## zinc blende boron phosphide(110) surface, 11.3 Å thick layer
PBE results
surface energy: 1.96 J/m2

## O3-NaCoO2 (R-3m), (11-20) surface, 8.7 Å film
PBE results
ionization energy: 3.13 eV

## orthorhombic PdNiGeSi(110) surface (#25), 4.6 Å thick layer
PBE results
work function: 4.58 eV

## Co3Al (Pm-3m), (111) surface, 4.1 Å film
PBEsol results
mean distance to the nearest neighbour: 2.394 Å
distance between the film's outermost nuclei: 2.456 Å
shortest distance between two atoms: 2.355 Å

## hexagonal TiMoN2 (#194), neutral antisite Ti on the Mo sublattice, 32-atom simulation cell, with respect to the elemental phases
PBEsol results
defect formation energy: -1.83 eV

## zinc blende tin carbide(110) surface, H-terminated 8.9 Å slab
HSE06@PBE results
electron affinity: 2.44 eV

## monoclinic Sc2TiSiO7 (#8)
PBE0 results
computed widest gap near the Fermi level: 6.724 eV
computed gap between filled and empty levels: 6.724 eV

## θ-Al2Cu (I4/mcm)
PET-MAD-S 1.6 (machine-learned potential) results
energy of formation: -0.16 eV/atom
expt.: formation enthalpy -9.75 kcal/mol, or -0.141 eV/atom (298 K)